Relaxed structures from a DFT study of H2O adsorbed on Ir(111) precovered with 2.9 PF3 per nm²

They can include metastable forms and reference structures, such as a clean host or a free molecule. Learned potentials proposed many of the starting structures, and made any amorphous part.

A slab (F9H2Ir96OP3), relaxed in rev-vdW-DF2 with the first 64 atoms held:
111
Lattice="10.9144 0 0 -5.4572 9.4522 0 0 0 27.5" pbc="T T F"
Ir 1.364 0.788 6
Ir 4.093 0.788 6
Ir 6.822 0.788 6
Ir 9.55 0.788 6
Ir 0 3.151 6
Ir 2.729 3.151 6
Ir 5.457 3.151 6
Ir 8.186 3.151 6
Ir -1.364 5.514 6
Ir 1.364 5.514 6
Ir 4.093 5.514 6
Ir 6.822 5.514 6
Ir -2.729 7.877 6
Ir 0 7.877 6
Ir 2.729 7.877 6
Ir 5.457 7.877 6
Ir 0 0 8.228
Ir 2.729 0 8.228
Ir 5.457 0 8.228
Ir 8.186 0 8.228
Ir -1.364 2.363 8.228
Ir 1.364 2.363 8.228
Ir 4.093 2.363 8.228
Ir 6.822 2.363 8.228
Ir -2.729 4.726 8.228
Ir 0 4.726 8.228
Ir 2.729 4.726 8.228
Ir 5.457 4.726 8.228
Ir -4.093 7.089 8.228
Ir -1.364 7.089 8.228
Ir 1.364 7.089 8.228
Ir 4.093 7.089 8.228
Ir 0 1.575 10.456
Ir 2.729 1.575 10.456
Ir 5.457 1.575 10.456
Ir 8.186 1.575 10.456
Ir -1.364 3.938 10.456
Ir 1.364 3.938 10.456
Ir 4.093 3.938 10.456
Ir 6.822 3.938 10.456
Ir -2.729 6.301 10.456
Ir 0 6.301 10.456
Ir 2.729 6.301 10.456
Ir 5.457 6.301 10.456
Ir -4.093 8.665 10.456
Ir -1.364 8.665 10.456
Ir 1.364 8.665 10.456
Ir 4.093 8.665 10.456
Ir 1.364 0.788 12.684
Ir 4.093 0.788 12.684
Ir 6.822 0.788 12.684
Ir 9.55 0.788 12.684
Ir 0 3.151 12.684
Ir 2.729 3.151 12.684
Ir 5.457 3.151 12.684
Ir 8.186 3.151 12.684
Ir -1.364 5.514 12.684
Ir 1.364 5.514 12.684
Ir 4.093 5.514 12.684
Ir 6.822 5.514 12.684
Ir -2.729 7.877 12.684
Ir 0 7.877 12.684
Ir 2.729 7.877 12.684
Ir 5.457 7.877 12.684
Ir -1.354 2.363 14.886
Ir 1.366 2.372 14.906
Ir 4.097 2.361 14.908
Ir 6.825 2.36 14.908
Ir -2.717 4.739 14.904
Ir 0.011 4.72 14.909
Ir 2.722 4.72 14.906
Ir 5.46 4.731 14.896
Ir -4.084 7.083 14.909
Ir -1.371 7.074 14.907
Ir 1.371 7.08 14.887
Ir 4.1 7.1 14.915
Ir -2.731 9.448 14.896
Ir 2.743 9.445 14.907
Ir 5.452 9.442 14.913
Ir 0.004 9.451 14.909
Ir 2.74 1.55 17.066
Ir 0.005 1.578 17.063
Ir 5.464 1.567 17.127
Ir 8.201 1.589 17.066
Ir -1.364 3.912 17.068
Ir 4.12 3.941 17.07
Ir 6.824 3.926 17.06
Ir 0.027 6.313 17.066
Ir 2.734 6.299 17.063
Ir 5.46 6.272 17.071
Ir 1.359 8.644 17.063
Ir -4.068 8.678 17.067
Ir -1.353 8.665 17.064
Ir 1.377 3.932 17.308
Ir -2.72 6.295 17.303
Ir 4.098 8.663 17.303
O 5.518 1.568 19.424
P 4.061 8.707 19.45
P 1.404 3.92 19.459
P -2.718 6.279 19.453
H 6.315 1.044 19.649
H 5.74 2.497 19.644
F 10.559 0.132 20.238
F 2.414 2.982 20.218
F 0.103 3.515 20.247
F 7.593 5.041 20.226
F 1.723 5.25 20.237
F -1.353 6.362 20.233
F -3.481 7.406 20.243
F 2.76 9.235 20.198
F 4.229 7.377 20.27

A slab (F9H2Ir96OP3), relaxed in rev-vdW-DF2 with the first 64 atoms held:
111
Lattice="10.9144 0 0 -5.4572 9.4522 0 0 0 27.5" pbc="T T F"
Ir 1.364 0.788 6
Ir 4.093 0.788 6
Ir 6.822 0.788 6
Ir 9.55 0.788 6
Ir 0 3.151 6
Ir 2.729 3.151 6
Ir 5.457 3.151 6
Ir 8.186 3.151 6
Ir -1.364 5.514 6
Ir 1.364 5.514 6
Ir 4.093 5.514 6
Ir 6.822 5.514 6
Ir -2.729 7.877 6
Ir 0 7.877 6
Ir 2.729 7.877 6
Ir 5.457 7.877 6
Ir 0 0 8.228
Ir 2.729 0 8.228
Ir 5.457 0 8.228
Ir 8.186 0 8.228
Ir -1.364 2.363 8.228
Ir 1.364 2.363 8.228
Ir 4.093 2.363 8.228
Ir 6.822 2.363 8.228
Ir -2.729 4.726 8.228
Ir 0 4.726 8.228
Ir 2.729 4.726 8.228
Ir 5.457 4.726 8.228
Ir -4.093 7.089 8.228
Ir -1.364 7.089 8.228
Ir 1.364 7.089 8.228
Ir 4.093 7.089 8.228
Ir 0 1.575 10.456
Ir 2.729 1.575 10.456
Ir 5.457 1.575 10.456
Ir 8.186 1.575 10.456
Ir -1.364 3.938 10.456
Ir 1.364 3.938 10.456
Ir 4.093 3.938 10.456
Ir 6.822 3.938 10.456
Ir -2.729 6.301 10.456
Ir 0 6.301 10.456
Ir 2.729 6.301 10.456
Ir 5.457 6.301 10.456
Ir -4.093 8.665 10.456
Ir -1.364 8.665 10.456
Ir 1.364 8.665 10.456
Ir 4.093 8.665 10.456
Ir 1.364 0.788 12.684
Ir 4.093 0.788 12.684
Ir 6.822 0.788 12.684
Ir 9.55 0.788 12.684
Ir 0 3.151 12.684
Ir 2.729 3.151 12.684
Ir 5.457 3.151 12.684
Ir 8.186 3.151 12.684
Ir -1.364 5.514 12.684
Ir 1.364 5.514 12.684
Ir 4.093 5.514 12.684
Ir 6.822 5.514 12.684
Ir -2.729 7.877 12.684
Ir 0 7.877 12.684
Ir 2.729 7.877 12.684
Ir 5.457 7.877 12.684
Ir 0.002 0.012 14.914
Ir 2.732 0.007 14.88
Ir 5.466 0.008 14.913
Ir -1.353 2.35 14.903
Ir 1.362 2.358 14.912
Ir 4.103 2.359 14.913
Ir 6.815 2.35 14.914
Ir 0.014 4.726 14.905
Ir 2.732 4.733 14.919
Ir 5.454 4.717 14.886
Ir 8.191 4.714 14.893
Ir -1.347 7.09 14.907
Ir 1.374 7.079 14.935
Ir 4.088 7.085 14.904
Ir 6.815 7.095 14.891
Ir 2.734 9.447 14.882
Ir 2.745 1.558 17.065
Ir 8.206 1.562 17.067
Ir -1.375 3.942 17.061
Ir 1.373 3.927 17.069
Ir 4.115 3.933 17.068
Ir 6.836 3.952 17.072
Ir -2.732 6.29 17.068
Ir -0.007 6.295 17.117
Ir 5.5 6.293 17.06
Ir -4.067 8.637 17.07
Ir -1.379 8.66 17.065
Ir 1.39 8.668 17.068
Ir 4.097 8.662 17.069
Ir 0.015 1.566 17.306
Ir 5.475 1.566 17.307
Ir 2.76 6.292 17.307
O -0.203 6.295 19.434
P 5.474 1.544 19.455
P 0.021 1.601 19.454
P 2.932 6.292 19.455
H -0.792 5.528 19.595
H -0.75 7.091 19.6
F 4.363 6.299 20.115
F 5.008 0.239 20.219
F 1.369 1.379 20.234
F 6.822 1.766 20.237
F -0.443 2.907 20.217
F 10.053 0.572 20.252
F 4.592 2.574 20.251
F 2.332 5.096 20.28
F 2.322 7.481 20.285

A slab (F9H2Ir96OP3), relaxed in rev-vdW-DF2 with the first 64 atoms held:
111
Lattice="10.9144 0 0 -5.4572 9.4522 0 0 0 27.5" pbc="T T F"
Ir 1.364 0.788 6
Ir 4.093 0.788 6
Ir 6.822 0.788 6
Ir 9.55 0.788 6
Ir 0 3.151 6
Ir 2.729 3.151 6
Ir 5.457 3.151 6
Ir 8.186 3.151 6
Ir -1.364 5.514 6
Ir 1.364 5.514 6
Ir 4.093 5.514 6
Ir 6.822 5.514 6
Ir -2.729 7.877 6
Ir 0 7.877 6
Ir 2.729 7.877 6
Ir 5.457 7.877 6
Ir 0 0 8.228
Ir 2.729 0 8.228
Ir 5.457 0 8.228
Ir 8.186 0 8.228
Ir -1.364 2.363 8.228
Ir 1.364 2.363 8.228
Ir 4.093 2.363 8.228
Ir 6.822 2.363 8.228
Ir -2.729 4.726 8.228
Ir 0 4.726 8.228
Ir 2.729 4.726 8.228
Ir 5.457 4.726 8.228
Ir -4.093 7.089 8.228
Ir -1.364 7.089 8.228
Ir 1.364 7.089 8.228
Ir 4.093 7.089 8.228
Ir 0 1.575 10.456
Ir 2.729 1.575 10.456
Ir 5.457 1.575 10.456
Ir 8.186 1.575 10.456
Ir -1.364 3.938 10.456
Ir 1.364 3.938 10.456
Ir 4.093 3.938 10.456
Ir 6.822 3.938 10.456
Ir -2.729 6.301 10.456
Ir 0 6.301 10.456
Ir 2.729 6.301 10.456
Ir 5.457 6.301 10.456
Ir -4.093 8.665 10.456
Ir -1.364 8.665 10.456
Ir 1.364 8.665 10.456
Ir 4.093 8.665 10.456
Ir 1.364 0.788 12.684
Ir 4.093 0.788 12.684
Ir 6.822 0.788 12.684
Ir 9.55 0.788 12.684
Ir 0 3.151 12.684
Ir 2.729 3.151 12.684
Ir 5.457 3.151 12.684
Ir 8.186 3.151 12.684
Ir -1.364 5.514 12.684
Ir 1.364 5.514 12.684
Ir 4.093 5.514 12.684
Ir 6.822 5.514 12.684
Ir -2.729 7.877 12.684
Ir 0 7.877 12.684
Ir 2.729 7.877 12.684
Ir 5.457 7.877 12.684
Ir -1.354 2.363 14.886
Ir 1.366 2.373 14.906
Ir 4.097 2.361 14.907
Ir 6.825 2.36 14.908
Ir -2.718 4.739 14.903
Ir 0.01 4.72 14.909
Ir 2.722 4.72 14.906
Ir 5.46 4.731 14.896
Ir -4.084 7.083 14.909
Ir -1.371 7.074 14.907
Ir 1.371 7.08 14.887
Ir 4.1 7.1 14.914
Ir -2.732 9.448 14.896
Ir 2.743 9.445 14.907
Ir 5.452 9.442 14.913
Ir 0.004 9.451 14.909
Ir 2.74 1.55 17.066
Ir 0.005 1.578 17.063
Ir 5.464 1.567 17.127
Ir 8.201 1.589 17.066
Ir -1.364 3.912 17.068
Ir 4.12 3.941 17.07
Ir 6.824 3.926 17.06
Ir 0.026 6.313 17.066
Ir 2.734 6.299 17.063
Ir 5.46 6.272 17.071
Ir 1.359 8.644 17.064
Ir -4.068 8.678 17.067
Ir -1.353 8.665 17.064
Ir 1.376 3.932 17.308
Ir -2.72 6.295 17.303
Ir 4.098 8.663 17.303
O 5.516 1.567 19.423
P 4.063 8.706 19.45
P 1.405 3.921 19.459
P -2.721 6.277 19.453
H 6.322 1.058 19.649
H 5.721 2.499 19.646
F 10.566 0.124 20.238
F 2.439 3.007 20.218
F 0.115 3.486 20.249
F 7.573 5.046 20.224
F 1.695 5.258 20.236
F -1.356 6.343 20.235
F -3.472 7.413 20.243
F 2.765 9.24 20.199
F 4.224 7.374 20.269

A slab (F9H2Ir96OP3), relaxed in rev-vdW-DF2 with the first 64 atoms held:
111
Lattice="10.9144 0 0 -5.4572 9.4522 0 0 0 27.5" pbc="T T F"
Ir 1.364 0.788 6
Ir 4.093 0.788 6
Ir 6.822 0.788 6
Ir 9.55 0.788 6
Ir 0 3.151 6
Ir 2.729 3.151 6
Ir 5.457 3.151 6
Ir 8.186 3.151 6
Ir -1.364 5.514 6
Ir 1.364 5.514 6
Ir 4.093 5.514 6
Ir 6.822 5.514 6
Ir -2.729 7.877 6
Ir 0 7.877 6
Ir 2.729 7.877 6
Ir 5.457 7.877 6
Ir 0 0 8.228
Ir 2.729 0 8.228
Ir 5.457 0 8.228
Ir 8.186 0 8.228
Ir -1.364 2.363 8.228
Ir 1.364 2.363 8.228
Ir 4.093 2.363 8.228
Ir 6.822 2.363 8.228
Ir -2.729 4.726 8.228
Ir 0 4.726 8.228
Ir 2.729 4.726 8.228
Ir 5.457 4.726 8.228
Ir -4.093 7.089 8.228
Ir -1.364 7.089 8.228
Ir 1.364 7.089 8.228
Ir 4.093 7.089 8.228
Ir 0 1.575 10.456
Ir 2.729 1.575 10.456
Ir 5.457 1.575 10.456
Ir 8.186 1.575 10.456
Ir -1.364 3.938 10.456
Ir 1.364 3.938 10.456
Ir 4.093 3.938 10.456
Ir 6.822 3.938 10.456
Ir -2.729 6.301 10.456
Ir 0 6.301 10.456
Ir 2.729 6.301 10.456
Ir 5.457 6.301 10.456
Ir -4.093 8.665 10.456
Ir -1.364 8.665 10.456
Ir 1.364 8.665 10.456
Ir 4.093 8.665 10.456
Ir 1.364 0.788 12.684
Ir 4.093 0.788 12.684
Ir 6.822 0.788 12.684
Ir 9.55 0.788 12.684
Ir 0 3.151 12.684
Ir 2.729 3.151 12.684
Ir 5.457 3.151 12.684
Ir 8.186 3.151 12.684
Ir -1.364 5.514 12.684
Ir 1.364 5.514 12.684
Ir 4.093 5.514 12.684
Ir 6.822 5.514 12.684
Ir -2.729 7.877 12.684
Ir 0 7.877 12.684
Ir 2.729 7.877 12.684
Ir 5.457 7.877 12.684
Ir 2.73 0.009 14.91
Ir 5.454 0.013 14.907
Ir 8.193 0 14.894
Ir -1.353 2.379 14.903
Ir 1.372 2.36 14.902
Ir 4.09 2.352 14.936
Ir 6.822 2.369 14.908
Ir -2.719 4.72 14.897
Ir -0.007 4.712 14.912
Ir 2.735 4.716 14.89
Ir 5.462 4.732 14.913
Ir -1.366 7.086 14.895
Ir 1.369 7.079 14.888
Ir 4.11 7.08 14.907
Ir 6.816 7.079 14.914
Ir -5.448 9.448 14.89
Ir 8.206 1.548 17.056
Ir -0.004 1.55 17.06
Ir 5.488 1.565 17.119
Ir 1.393 3.949 17.069
Ir 4.09 3.946 17.07
Ir 6.833 3.926 17.06
Ir -2.703 6.317 17.064
Ir 0.021 6.313 17.067
Ir 2.714 6.296 17.064
Ir -1.341 8.633 17.067
Ir 1.38 8.646 17.076
Ir -4.09 8.661 17.064
Ir 4.091 8.675 17.072
Ir 2.725 1.561 17.313
Ir -1.353 3.938 17.3
Ir 5.462 6.297 17.301
O 5.693 1.629 19.431
P -1.381 4 19.447
P 5.444 6.269 19.45
P 2.563 1.46 19.46
H 6.473 1.054 19.579
H 5.998 2.542 19.62
F 1.139 1.339 20.124
F 3.244 0.278 20.239
F 5.785 4.918 20.211
F -2.051 5.219 20.188
F 4.12 6.604 20.229
F 3.098 2.656 20.331
F 8.794 2.853 20.251
F -0.032 3.987 20.254
F 6.412 7.208 20.256

A slab (F9Ir96P3), relaxed in rev-vdW-DF2 with the first 64 atoms held:
108
Lattice="10.9144 0 0 -5.4572 9.4522 0 0 0 27.5" pbc="T T F"
Ir 1.364 0.788 6
Ir 4.093 0.788 6
Ir 6.822 0.788 6
Ir 9.55 0.788 6
Ir 0 3.151 6
Ir 2.729 3.151 6
Ir 5.457 3.151 6
Ir 8.186 3.151 6
Ir -1.364 5.514 6
Ir 1.364 5.514 6
Ir 4.093 5.514 6
Ir 6.822 5.514 6
Ir -2.729 7.877 6
Ir 0 7.877 6
Ir 2.729 7.877 6
Ir 5.457 7.877 6
Ir 0 0 8.228
Ir 2.729 0 8.228
Ir 5.457 0 8.228
Ir 8.186 0 8.228
Ir -1.364 2.363 8.228
Ir 1.364 2.363 8.228
Ir 4.093 2.363 8.228
Ir 6.822 2.363 8.228
Ir -2.729 4.726 8.228
Ir 0 4.726 8.228
Ir 2.729 4.726 8.228
Ir 5.457 4.726 8.228
Ir -4.093 7.089 8.228
Ir -1.364 7.089 8.228
Ir 1.364 7.089 8.228
Ir 4.093 7.089 8.228
Ir 0 1.575 10.456
Ir 2.729 1.575 10.456
Ir 5.457 1.575 10.456
Ir 8.186 1.575 10.456
Ir -1.364 3.938 10.456
Ir 1.364 3.938 10.456
Ir 4.093 3.938 10.456
Ir 6.822 3.938 10.456
Ir -2.729 6.301 10.456
Ir 0 6.301 10.456
Ir 2.729 6.301 10.456
Ir 5.457 6.301 10.456
Ir -4.093 8.665 10.456
Ir -1.364 8.665 10.456
Ir 1.364 8.665 10.456
Ir 4.093 8.665 10.456
Ir 1.364 0.788 12.684
Ir 4.093 0.788 12.684
Ir 6.822 0.788 12.684
Ir 9.55 0.788 12.684
Ir 0 3.151 12.684
Ir 2.729 3.151 12.684
Ir 5.457 3.151 12.684
Ir 8.186 3.151 12.684
Ir -1.364 5.514 12.684
Ir 1.364 5.514 12.684
Ir 4.093 5.514 12.684
Ir 6.822 5.514 12.684
Ir -2.729 7.877 12.684
Ir 0 7.877 12.684
Ir 2.729 7.877 12.684
Ir 5.457 7.877 12.684
Ir -1.354 2.362 14.893
Ir 1.365 2.372 14.91
Ir 4.089 2.365 14.887
Ir 6.832 2.362 14.895
Ir -2.719 4.739 14.912
Ir 0.009 4.721 14.908
Ir 2.722 4.72 14.911
Ir 5.46 4.733 14.898
Ir -4.082 7.083 14.909
Ir -1.37 7.074 14.911
Ir 1.372 7.08 14.893
Ir 4.1 7.098 14.915
Ir -2.733 9.447 14.898
Ir 0.005 9.443 14.895
Ir 2.746 9.443 14.908
Ir 5.454 9.443 14.915
Ir 0.005 1.576 17.066
Ir 2.759 1.554 17.067
Ir 5.464 1.57 17.078
Ir 8.184 1.588 17.071
Ir -1.363 3.912 17.07
Ir 4.126 3.924 17.072
Ir 6.821 3.913 17.065
Ir 0.029 6.313 17.068
Ir 2.735 6.299 17.066
Ir 5.462 6.27 17.071
Ir -4.067 8.68 17.069
Ir -1.344 8.676 17.068
Ir 1.351 8.66 17.067
Ir 1.379 3.931 17.309
Ir -2.719 6.297 17.299
Ir 4.1 8.661 17.296
P 1.392 3.911 19.463
P -2.698 6.314 19.455
P 4.089 8.66 19.453
F 10.491 0.198 20.225
F 2.323 2.897 20.218
F 0.058 3.602 20.236
F 7.556 5.127 20.242
F 1.804 5.213 20.24
F -1.318 6.342 20.21
F 4.468 7.342 20.222
F -3.386 7.501 20.223
F 2.755 8.982 20.216
